Computed values

Formula  Case  Theory  Remark  s-orbital spin population in the atom's PAW sphere [electrons]  Spin-up minus spin-down p occupancy of the atom's PAW sphere [electrons]
low-density amorphous InGaZnO4 (4.75 g/cm³)  O atom (neighbours Zn at 1.90 Å (which has 4 O), In at 2.05 Å (4 O), In at 2.10 Å (5 O); 2.63 Å from the defect) at interstitial H (charge 0; as H on metal; nearest metals In at 1.8 Å, Ga at 3.0 Å, Ga at 3.6 Å, Zn at 3.6 Å and Zn at 4.3 Å)  r²SCAN  a learned potential made the glass; the structure isn't a minimum in HSE06; this form is never the stable one in HSE06  0.004  0.149